DFT results

r²SCAN run on orthorhombic BaAuGe2 in Cmcm, no. 63 finished: interband ε2 at 0.5 eV = 43, interband ε2 at 0.75 eV = 43, interband ε2 at 1 eV = 25, interband ε2 at 1.25 eV = 16, interband ε2 at 1.5 eV = 16, interband ε2 at 2 eV = 13
r²SCAN run on MoMn2 in Fd-3m finished: interband ε2 at 0.5 eV = 77, interband ε2 at 0.75 eV = 51, interband ε2 at 1 eV = 45, interband ε2 at 1.25 eV = 44, interband ε2 at 1.5 eV = 41, interband ε2 at 2 eV = 32